Simulation summary

amorphous 2:3:1 indium-gallium-zinc oxide, O atom (bonded to 1 In and 2 Ga; 3.58 Å from the defect) at interstitial H (charge -1; as a hydroxyl; nearest metals Ga at 2.4 Å, Ga at 2.5 Å, In at 2.6 Å, Ga at 2.7 Å and In at 2.9 Å) by r2SCAN (remark: not checked against measurements; a learned potential made the glass; it may ionize in a larger cell; metals trap two of the electrons, and in HSE06 such forms are almost never as stable as charge +1; without the cell's charged background, about 0.2 eV higher per unit of positive charge; with the core hole its sign may differ) => initial-state O 1s binding-energy shift (relative to its element's mean in the defect-free film) -0.59 eV, initial-state O 1s binding-energy shift (relative to the same atom without the defect) -0.06 eV
InGaZnO4 (amorphous, low density, 5.53 g/cm³), O atom (bonded to 2 Ga and 1 Zn; 3.46 Å from the defect) at an O vacancy (charge +2; the missing O was bonded to 1 In, 1 Ga and 2 Zn; nearest metals Zn at 1.5 Å, Ga at 2.3 Å, In at 2.4 Å, Ga at 3.2 Å and Zn at 3.3 Å) by r2SCAN (remark: not checked against measurements; a learned potential made the glass; without the cell's charged background, about 0.2 eV higher per unit of positive charge; with the core hole its sign may differ) => initial-state O 1s binding-energy shift (relative to its element's mean in the defect-free film) -0.09 eV, initial-state O 1s binding-energy shift (relative to the same atom without the defect) -0.18 eV
amorphous 3:2:1 indium-gallium-zinc oxide, O atom (neighbours Ga at 1.85 Å (which has 4 O), In at 2.15 Å (5 O), In at 2.28 Å (6 O)), defect-free, melt-quenched sample 6 by r2SCAN (remark: not checked against measurements; a learned potential made the glass) => initial-state O 1s binding-energy shift (relative to its element's mean in the defect-free film) 0.09 eV
amorphous In-Ga mixed oxide with a molar In-to-Ga ratio of 1:2, O atom (bonded to 1 In and 2 Ga; 3.36 Å from the defect) at interstitial H (charge -1; as a hydroxyl; nearest metals Ga at 2.4 Å, Ga at 2.5 Å, Ga at 2.8 Å, In at 2.9 Å and In at 3.2 Å) by r2SCAN (remark: not checked against measurements; a learned potential made the glass; metals trap two of the electrons, and in HSE06 such forms are almost never as stable as charge +1; includes a lasting rearrangement of the glass; without the cell's charged background, about 0.2 eV higher per unit of positive charge; with the core hole its sign may differ) => initial-state O 1s binding-energy shift (relative to its element's mean in the defect-free film) 0.14 eV, initial-state O 1s binding-energy shift (relative to the same atom without the defect) 0.01 eV